Formula; Case; Method; Remark; Result
amorphous Si3N4 with 4.3 NH2 and 4.3 NH per nm²; reaction N-H* + SiMe2(nOct)(NMe2) → N-SiMe2(nOct)* + HNMe2 (SiMe2(nOct)(NMe2) = (dimethylamino)dimethyl(octyl)silane), 2.33 nm² cell; rev-vdW-DF2//r2SCAN+rVV10; "not checked against measurements; its edge-sharing tetrahedra may be unusually reactive; one patch of a glass that a learned potential made; the slab has a lower form"; "adsorbed-product state energy with respect to the isolated reactants -1.23 eV; energy of the separated products relative to the separated reactants -0.75 eV; by-product desorption energy 0.48 eV"
the reaction COOH* → COH* + O* on Co(0001); -; rev-vdW-DF2; not checked against measurements; ΔE_r (each adsorbed species calculated separately) -0.46 eV
otherwise H-covered Si(001) with a (2×1) reconstruction; "reaction SiHCl3(g) → SiHCl2* + Cl* (dissociative adsorption; SiHCl2 goes to the Si atom and Cl to the Sb atom) at the two atoms of one dimer (bare Si and bare Sb), A = 2.36 nm² per surface cell"; HSE06-D3(BJ)//r2SCAN+rVV10 with a ωB97M-V cluster correction; "not checked against measurements; other bonds change too; the surface rearranged as it relaxed"; ΔE_rxn from the separated reactants to the product -0.04 eV
CHNH2* dissociation to CNH2* + H* at the (111) surface of rhodium; -; optB88-vdW//rev-vdW-DF2; not checked against measurements; ΔE_r (each adsorbed species calculated separately) -0.40 eV
reaction Al(CH3CH(CH2)CH3)(N(CH3)2)* → Al(CH3CH(CH2)CH3)* + N(CH3)2* on Al-terminated Al3Ta(110); -; RPBE//rev-vdW-DF2; this method puts whole depositions too far uphill; ΔE_r (each adsorbed species calculated separately) 0.40 eV
elementary step H2* → 2H* on Mo(110) with a F precoverage of 10.7 × 10¹⁴ atoms/cm²; in-plane cell area 1.12 nm²; r2SCAN+rVV10//rev-vdW-DF2; "not checked against measurements; an adsorbed state may be short-lived; the layer has a lower arrangement that the search missed"; ΔE_r (each adsorbed species calculated separately) -0.89 eV
amorphous SiO2 with 4.1 OH per nm²; reaction O-H* + WCl5 → O-WCl4* + HCl, 1.45 nm² cell; rev-vdW-DF2//r2SCAN+rVV10; "not checked against measurements; one patch of a glass that a learned potential made; the slab has a lower form"; "adsorbed-product state energy with respect to the isolated reactants -0.46 eV; energy of the separated products relative to the separated reactants -0.42 eV; reaction energy from the separated reactants to the separated products, with the surface annealed -0.55 eV; by-product desorption energy 0.04 eV"
the reaction Al(CH3CH(CH2)CH3)(Cp)* → Al(Cp)* + CH3CH(CH2)CH3* on Al/Sc-terminated Al3Sc(111); -; optB88-vdW//rev-vdW-DF2; this method puts whole depositions too far uphill; ΔE_r (each adsorbed species calculated separately) 0.05 eV